DFT results

- amorphous SiO2 with 4.1 Si-CH3 per nm², surface Si atom (bonded to 3 O, and to O of the adsorbate; 2.1 Å below the adsorbate-free surface's top heavy atom) beside reacted CO2 (turned into C2H3O2 (with CH3 from the slab, on Si)), coverage 0.69 per nm²: r2SCAN ΔSCF on r2SCAN+rVV10 geometries (remark: its lab check passed, but had no case like this; one small patch, and a learned potential made the glass; other products may be lower) Si 2p3/2 BE (vs. E_vac of the adsorbate-free surface, one-point calibration to experiment) 107.90 eV, EB(Si 2p3/2) − EB(substrate Si 2p3/2) -0.19 eV, ΔBE_initial(Si 2p3/2) vs. substrate peak -0.23 eV, Si 2p3/2 XPS shift due to final-state effects, measured from the substrate's own peak 0.04 eV
- bare Si(100), with buckled dimers (p(2×2)), surface Si atom (bonded to 3 Si, and to O of the adsorbate; 0.3 Å below the adsorbate-free surface's top heavy atom; one of 2 alike) beside reacted acetylacetone (enol) (split into C5H7O (on Si) and OH (on Si)), coverage 0.85 per nm²: PBEsol ΔSCF on r2SCAN+rVV10 geometries (remark: other products may be lower) Si 2p3/2 BE (vs. E_vac of the adsorbate-free surface, one-point calibration to experiment) 105.07 eV, EB(Si 2p3/2) − EB(substrate Si 2p3/2) 0.73 eV